DFT results

hybrid DFT (HSE06) run on PdMoTiHf [P4mm], biaxial ε∥ = +3.6%, (001) plane finished: near-Fermi-level density of states (DOS, window half-width ≈ 0.2 eV) = 0.524 states/eV per atom, average Fermi velocity = 5.418 10⁵ m/s
SevenNet-0 (machine-learned potential) run on NiBa4SbO8 [Cmmm] finished: VRH shear modulus G = 26.54 GPa, modulus of elasticity (Hill average) = 70.73 GPa, ν_VRH = 0.333, isotropic aggregate VP = 4.143 km/s, transverse wave speed cT in a polycrystalline solid = 2.075 km/s, Debye characteristic temperature from elastic data = 272.2 K
DD-r2SCANH run on Zn4Cd3HgTe8 [R3m], strained +3.6% in shear between [0001] and [1-100] finished: theoretical bandgap energy = 1.22 eV
DFT-PBEsol run on ZnMgO2 [P3m1] finished: total (electronic + ionic) dielectric constant = 7.6
HSEsol run on AlCr2ScO6 [R3] finished: VRH shear modulus G = 123.7 GPa, modulus of elasticity (Hill average) = 317.2 GPa, elastic stiffness c11 = 411.5 GPa, elastic stiffness c12 = 181.8 GPa, elastic stiffness c13 = 160.5 GPa, elastic stiffness c33 = 364.6 GPa
DFT-PBEsol run on InMg2SbO6 [R3] finished: electron band mass = 0.30 m₀
r2SCAN+rVV10 run on GaVO3 [P6_3/mmc] finished: total magnetic moment per atom = 0.40 μ_B/atom
hybrid DFT (HSE06) run on C2H8CdN2O4Te2 [P21/c], at 8 GPa finished: theoretical bandgap energy = 2.99 eV